Computed values

We ran CCSD(T)//ωB97X-D3(BJ) on the gas-phase dissociative ionization e⁻ + Ti(OEt) → Ti + OEt⁺ (rearranged) + 2 e⁻ (remark: not checked against measurements; a ground state's spin is unsure) and found that its 0 K thermochemical threshold energy is 10.21 eV.

We ran r²SCAN on a W atom occupying a Nb lattice site (WNb) in Nb4N3 (I4/mmm) (lowest-energy inequivalent site) (remark: not checked against measurements) and found that its W impurity formation energy, referenced to bulk W and bulk Nb is 1.50 eV.

When the removal of one surface atom as Mo(g) on Mo(110) + 0.5 ML O (2×1, 3-fold hollow) + 7.2 Cl(ads) per nm² (A = 1.12 nm² per surface cell) is calculated with rev-vdW-DF2//r²SCAN+rVV10 (remark: not checked against measurements; a rebuilt layer, which a real surface needn't reach; an upper bound), the removal energy of the most easily removed site found, with surface species providing any ligands is 6.97 eV.

We ran HSE06 on a Si dangling bond (backed by three C) with N in place of the Si near the interface of Al2O3 on 4H-SiC(0001) (0.9 Å into the 4H-SiC from its (0001) silicon-face interface with Al2O3 (interface 1)) (remark: one site in one model; this method missed its lab check) and found that its isotropic 14N hyperfine parameter at the most spin-polarized atom in charge state +1 is 50.6 MHz.

We ran r²SCAN-D4//ωB97X-D3(BJ) on the gas-phase ion-pair formation e⁻ + GeH2Me → GeH2⁺ (as loosely held pieces) + CH3⁻ + e⁻ (remark: not checked against measurements) and found that its 0 K thermochemical threshold energy is 11.22 eV.

When the gas-phase reaction Ru(CO)4(N2) → Ru(CO)4 + N2 is calculated with r²SCAN-D4//PBE0-D3(BJ) (remark: this method missed its lab check), the DH_298 (bond dissociation enthalpy) is 48.6 kJ/mol.

When the reaction [C5H7O2]* + Ru(C6H6)(chd) → [C5H7O2]Ru(C6H6)* + chd (Ru(C6H6)(chd) = (benzene)(1,3-cyclohexadiene)ruthenium) at a full inhibitor layer of acetylacetone (enol) (bound by Hacac → C5H7O2* + ½ H2; 3.4 per nm²), less one molecule per cell, on bare (100) face of TiN (slab cell with a surface area of 1.78 nm²) is calculated with r²SCAN+rVV10 (remark: not checked against measurements; a spectator ligand has slipped on or left its metal; the separated products may be too high), the overall reaction energy, separated reactants to separated products is 2.18 eV.

We ran PBE0-D3(BJ) on the gas-phase reaction PdCl2(PMe3)2 → PdCl(PMe3)2 + Cl (remark: not checked against measurements) and found that its DH_298 (bond dissociation enthalpy) is 360.7 kJ/mol and its entropy of reaction at 298 K and 1 bar is 154 J/(mol K).

When wurtzite-type AlN with scandium substituted on 4.17% of the cation sites (zero pressure, one Al46Sc2N48 SQS) is calculated with LDA, the a-axis lattice constant is 3.106 Å and the lattice constant c is 4.952 Å.

When an unsupported (001) nanosheet comprising 2 cationic layers of orthorhombic Pca21-ZrO2 (bulk polarization along c, both surfaces with 2 H2O adsorbed apiece per 27 Å² cell, surface polarity assigned as cleaved) is calculated with r²SCAN on r²SCAN+rVV10 geometries (remark: not checked against measurements; the film left that phase as it relaxed, and what it became depends on the search), the slab energy in excess of the bulk crystal and free H2O at 0 K, divided by the total area of both surfaces is -0.231 J m-2 and the relative energy ΔE taking the bulk m-phase (P21/c) and isolated H2O at 0 K as zero is -142.8 meV per cation.

When gaseous SnH(SiH3) (name: hydrido(silyl)tin) is calculated with ωB97M-V//ωB97X-D3(BJ), the Sn(5p) character of the attached electron's orbital at the anion's equilibrium geometry is 93 %, the H(1s) character of the attached electron's orbital at the anion's equilibrium geometry is 4 % and the r.m.s. radius of the attached electron's orbital in the geometry-optimised anion is 2.1 Å.

When PdAl (P213) is calculated with r²SCAN, the cell parameter a is 4.8655 Å. In the lab, it shows a = 4.867 Å (FeSi type (B20), high-temperature phase).

When the H-transfer step from adsorbed CHOH to the Ir(211) surface, CHOH* → HCO* + H* is calculated with harmonic transition-state theory on rev-vdW-DF2 (remark: this method missed its lab check on barriers), the log10 of the rate constant of the forward reaction in s⁻¹ at 200 °C is 7.7, the log10 of the rate constant of the forward reaction in s⁻¹ at 300 °C is 8.7, the log10 of the rate constant of the forward reaction in s⁻¹ at 400 °C is 9.4 and the log10 of the reverse rate constant in s⁻¹ at 300 °C, per site at unit coverages is 2.7.

We ran r²SCAN+rVV10 on AlMe3 adsorbed on amorphous Ta2O5 with 4.7 OH per nm² (non-dissociative adsorption, θ = 0.79 nm⁻²) (remark: one small patch, and a learned potential made the glass; the surface is metastable, as it has a lower form) and found that its shortest Al-O bond length between adsorbate and surface is 1.89 Å and its largest Al-C bond length change upon adsorption is 0.042 Å.

We ran DD-r²SCAN on an As atom occupying a N lattice site (AsN) in β-silicon nitride (P63/m) (ground-state configuration in each charge state) (remark: not checked against measurements) and found that its lowest principal value of the force dipole tensor at defect charge q = +2, Fermi level at the top of the valence band (positive when it dilates the crystal) is 1.7 eV, its elastic dipole tensor, middle principal component, q = +2, EF at VBM, positive if the defect expands the lattice is 35.4 eV and its largest principal value of the elastic dipole tensor in charge state +2 with the Fermi level at the VBM (positive for lattice expansion) is 35.4 eV.

We ran LAK on r²SCAN geometries on an O atom (bonded to 1 In, 1 Ga and 1 Zn; 3.79 Å from the defect) at an O vacancy holding one H (charge -1; as H on metal; the missing O was bonded to 2 In and 2 Zn; nearest metals Zn at 2.1 Å, In at 2.2 Å, In at 2.3 Å, Zn at 2.3 Å and Ga at 3.4 Å) in amorphous InGaZnO4 of low density (5.24 g/cm³) (remark: such values missed their lab check; a learned potential made the glass; it may ionize in a larger cell; metals trap two of the electrons, and in HSE06 such forms are almost never as stable as charge +1) and found that its ¹⁷O quadrupolar coupling constant C_Q is 4.42 MHz.